Computed values

HSE06-D3(BJ)//r2SCAN+rVV10 predicts that the reaction Mo(NMe2)3* + H2 → MoH(NMe2)2* + HNMe2 on amorphous HfO2 with 6.7 OH per nm², carrying the product of O-H* + Mo(NMe2)4 → O-Mo(NMe2)3* + HNMe2 (1.19 nm² cell) (remark: not checked against measurements; one patch of a glass that a learned potential made; the precursor's own reaction is doubtful) has a reaction barrier from the adsorbed state of 0.83 eV, an energy of the transition state with respect to the separated reactants of 0.70 eV, a reaction energy before product desorption, relative to the separated reactants of -0.20 eV, an E(separated products) − E(separated reactants) of 0.49 eV and a desorption energy of the gaseous by-product of 0.69 eV.